AuCuAg12 in Cmmm | BEEF-vdW | electronic DOS in a window of about ±0.4 eV centered on the Fermi energy 0.261 states/eV per atom
Co2RhNb in P4/mmm, neutral antisite Nb on the Rh sublattice, 32-atom cell | optB86b-vdW | electronic DOS in a window of about ±0.4 eV centered on the Fermi energy 0.964 states/eV per atom